Al8P5Sb3 [Pm] by r2SCAN meta-GGA → average Al-site bond length (4 nearest neighbors) 2.488 Å